{"compound": "lead telluride (PbTe)", "space_group": "#187", "method": "PBE", "density of states within about 0.2 eV of the Fermi energy [states/eV per atom]": 0.255, "Fermi velocity averaged over the Fermi surface [10⁵ m/s]": 4.548}